Calculated properties

Within DFT-HSE06, strontium oxide (No. 194) is found to have a calculated energy gap of 4.03 eV. In experiments on SrO (NaCl type, Fm-3m), the band gap is 6.0 eV (approximate). MgScBO₄ (No. 62) was studied in DFT-HSE06, where its calculated energy gap equals 6.60 eV. Zn₃TeO₄F₄ (No. 10) was studied in DD-r2SCANH with spin-orbit coupling, where its calculated energy gap equals 4.90 eV. Within DFT-HSE06, Cu₆MnSb₆SiF₄₂ (No. 148) is found to have a calculated energy gap of 0.80 eV. Ga9As8N (P1) was studied in DFT-HSE06, where its calculated energy gap equals 0.68 eV. Within DFT-HSE06, LiZn₄AuSi₄F₃₀ (No. 2) is found to have a calculated energy gap of 3.62 eV. Within HSEsol, SrCu₁₆Be₇Ge₈Te₃₂ (No. 81) is found to have a calculated energy gap of 0.81 eV. Within DFT-HSE06, B96CO15 (R3m) is found to have a calculated energy gap of 2.12 eV. Within DFT-HSE06, potassium molybdate (No. 12) is found to have a calculated energy gap of 5.88 eV. Within DFT-r2SCAN, Pt₃Si (No. 71) is found to have a calculated energy gap of 0.00 eV. HfZr₃N₄ (No. 221) was studied in DFT-PBEsol, where its calculated energy gap equals 0.00 eV. AcI3 (P63/mmc) was studied in r2SCAN+rVV10, where its calculated energy gap equals 2.41 eV. Within DFT-HSE06, Cu₂MgSiTeSe₃ (No. 8) is found to have a calculated energy gap of 1.82 eV. Zr₂GeSeS₄ (No. 11) was studied in DFT-HSE06, where its calculated energy gap equals 1.14 eV. Within DFT-HSE06, Rh2Mo3O12 (Pbcn) is found to have a calculated energy gap of 3.01 eV. Cs4Li3MgSbTe3 (C2/m) was studied in DFT-HSE06, where its calculated energy gap equals 2.25 eV. NdAuIn (P-62m) was studied in DFT-r2SCAN (remark: 4f levels left out), where its calculated energy gap equals 0.00 eV. Within DFT-HSE06, BaSrHfSnO6 (F-43m) is found to have a calculated energy gap of 5.81 eV. Within DFT-HSE06, BaI2 (Fm-3m) is found to have a calculated energy gap of 4.50 eV. NaCuSe (No. 129) was studied in DFT-HSE06, where its calculated energy gap equals 1.22 eV. Within DFT-r2SCAN, AlTi36N40 (P4) is found to have a calculated energy gap of 0.00 eV. Mg₃AsN (No. 194) was studied in DFT-r2SCAN, where its calculated energy gap equals 0.00 eV. Within DFT-r2SCAN, KNa₂Ba₂H₅Br₂ (No. 139) is found to have a calculated energy gap of 3.77 eV. Within DFT-HSE06, Ce₂Ho₃Pa₃O₁₆ (No. 229) (remark: 4f levels left out) is found to have a calculated energy gap of 3.62 eV. Within r2SCANh, LiNb₈O₁₆ (No. 2) is found to have a calculated energy gap of 0.00 eV. Within DD-RSH-CAM with spin-orbit coupling, Ru2ZrSi (Fm-3m) is found to have a calculated energy gap of 0.68 eV. Tl₂ReTc₃O₁₆ (No. 82) was studied in DFT-HSE06, where its calculated energy gap equals 1.00 eV. LiGaSiTeSe3 (P1) was studied in DFT-HSE06, where its calculated energy gap equals 2.91 eV. Within HSE06+D3, In₃P₃Se₄S₈ (No. 5) is found to have a calculated energy gap of 2.94 eV. Within DFT-HSE06, Cs₂Na₃WAs₃Se (No. 14) is found to have a calculated energy gap of 1.29 eV. Mg6CdMnGa8Al8O32 (P1) was studied in PBE0, where its calculated energy gap equals 3.65 eV. GaB₄As₅ (No. 5) was studied in HSE06 with spin-orbit coupling, where its calculated energy gap equals 1.52 eV.